First-principles data

formula; case; method; remark; result
a free-standing (101) film of 5 cation layers cut from tetragonal (P42/nmc) HfO2; indexed on a 3.6 × 3.6 × 5.2 Å cell, at +3% biaxial strain, bare, held to its symmetry; one-shot HSE06 on r²SCAN+rVV10 orbitals and geometries; "not checked against measurements; keeps its phase only while its symmetry is held; the k-mesh can miss a band edge"; "average ionization potential of the two surfaces 7.67 eV; mean electron affinity of the two faces 1.73 eV; calculated electronic band gap (counting any surface states) 5.9 eV"
M-phase (P21/c) Hf₀.₅Zr₀.₅O₂ (010) film with 2 layers of metal ions and vacuum on both sides; Hf and Zr alternating from plane to plane, clean and uncapped; r²SCAN+rVV10; "not checked against measurements; it may have no barrier to the lower form; only metastable; the k-mesh can miss a band edge"; "ionisation energy I measured to the upper of the slab's two vacuum levels 7.53 eV; IP (surface with the lower vacuum level) 7.27 eV; EA (higher-vacuum-level surface) 3.89 eV; depth of the conduction band minimum below the lower of the two surface vacuum levels 3.63 eV; calculated electronic band gap (counting any surface states) 3.6 eV"
unsupported 8-cation-layer ZrO₂ (100) slab cleaved from the tetragonal P42/nmc phase; planes indexed in a 3.6 Å × 3.6 Å × 5.2 Å cell, peroxide-type O adatom coverage of 3 per 37 Å² cell on each face; one-shot HSE06 on r²SCAN+rVV10 orbitals and geometries; "this method missed its lab check; it may have no barrier to the lower form; only metastable; the k-mesh can miss a band edge"; E_vac − E_VBM(bulk) averaged over both surfaces 7.58 eV